C8H9N3O (P-1) was studied in r²SCAN+rVV10, where its shear modulus equals 6.7 GPa, its Young's modulus equals 17.3 GPa, its Poisson ratio equals 0.29, its density equals 1.44 g/cm³, its hydrostatic bulk modulus equals 12.6 GPa and its universal anisotropy index equals 6.2.